DFT results

Ra2ZnTeO6 (space group Fm-3m) | HSE06 | calculated smallest direct gap 2.38 eV | calculated band-gap energy (incl. SOC) 2.37 eV | crystal density 8.71 g cm⁻³ | decomposition energy (negative if stable) 5 meV/atom
LaPbS (space group #129) | r²SCAN+rVV10 | formation energy per atom -1.57 eV/atom
Ba₂C₃ (space group #12), start: r²SCAN | G₀W₀@r²SCAN | smallest direct quasiparticle gap from G0W0 on top of r2SCAN 0.87 eV | G₀W₀/r²SCAN gap difference Eg(direct) − Eg(fundamental) 0.00 eV
Ta₄Ir₄Sr₃Ba₄KO₂₄ (space group #215) | r2SCAN | compression modulus 194 GPa